Calculated properties

| crystal | case | method | remark | result |
|---|---|---|---|---|
| amorphous oxide with a metal composition of In:Ga:Zn = 2:1:3 | O atom (neighbours Zn at 1.94 Å (which has 3 O), Zn at 1.97 Å (3 O), Zn at 2.01 Å (4 O), Zn at 2.06 Å (4 O); 3.24 Å from the defect) at an O vacancy (charge 0; the missing O was bonded to 2 In and 2 Zn; nearest metals In at 1.3 Å, Zn at 2.1 Å, In at 2.4 Å, Zn at 3.1 Å and Zn at 3.1 Å) | HSE06 ΔSCF on r2SCAN geometries | not checked against measurements; a learned potential made the glass | ΔE$_B$(O 1s) with respect to the pristine-film O average 0.42 eV |
| wurtzite GaN | arsenic-lithium pair (As$_{\mathrm{N}}$–Li$_{\mathrm{Ga}}$), energetically preferred configuration in each charge state | HSE06 | not checked against measurements | thermodynamic transition level ε(-1/-2) relative to the valence band maximum at a hydrostatic volumetric strain of -1.5% 2.216 eV; thermodynamic transition level ε(-1/-2) relative to the valence band maximum at a hydrostatic volumetric strain of +1.5% 2.128 eV; defect level E(-1/-2) − E$_v$, (001) biaxial strain of -2% 2.012 eV; defect level E(-1/-2) − E$_v$, (001) biaxial strain of +2% 2.148 eV; thermodynamic transition level (-1/-2) relative to the valence band maximum, uniaxial stress along [100] giving -1% strain, energetically preferred orientation 2.110 eV; thermodynamic transition level (-1/-2) relative to the valence band maximum, uniaxial stress along [100] giving +1% strain, energetically preferred orientation 2.156 eV |